Computed values

Formula  System  Method  Remark  Result
amorphous SiO2 with a surface OH density of 4.1 nm⁻²  band of the torsion of OH bonded to Si (mixed with the rock of CH2 bonded to C and N; the higher in wavenumber of 2 such; one mode per cell) at the reacting site after the step O-H* + SiMe3(NC4H8) → O-SiMe2(NC4H8)* + CH4, in-plane cell area of 1.5 nm²  r2SCAN+rVV10  such values missed their lab check in r2SCAN+rVV10; one small patch, and a learned potential made the glass; the product may have lower forms  harmonic vibrational wavenumber ν̃ 1114 cm⁻¹
loss of one H atom from adsorbed CH3N(CH3)CH2CH2N to the Co/Si-terminated CoSi2(110) surface, leaving CH3N(CH2)CH2CH2N* and H*  -  RPBE//rev-vdW-DF2  -  activation energy (E_a) relative to the adsorbed reactant state 1.00 eV